DFT results

Formula & Space group & Case & Theory & Theoretical energy band gap [eV] \\
\hline
NaAs4N3O6 & P6/mmm, no. 191 & - & HSE06+D3(BJ) & 4.25 \\
C4H8N12S6 & P2_1/c, no. 14 & - & PBEsol+D3(BJ) & 0.30 \\
K2ZrTaS6 & Fm-3m, no. 225 & - & N12 & 0.00 \\
aluminum diboride (AlB2) & P6/mmm, no. 191 & +3.6% shear, axes [11-20] and [1-100] & TPSS & 0.00 \\